| compound | system | functional | remark | QTAIM charge of the reacting C atom at the transition state [e] | QTAIM charge of the reacting H atom at the transition state [e] |
|---|---|---|---|---|---|
| bare W(110) slab | reaction Hf(NMe2)4 → C8H23HfN4* + H* (by C-H scission; Hf(NMe2)4 = tetrakis(dimethylamido)hafnium) at a full inhibitor layer of FC6H4NH2 (bound by FC6H4NH2 → C6H5NF* + ½ H2; 2.7 per nm²), A = 1.48 nm² per cell | r2SCAN+rVV10 | other bonds change too | 0.54 | -0.19 |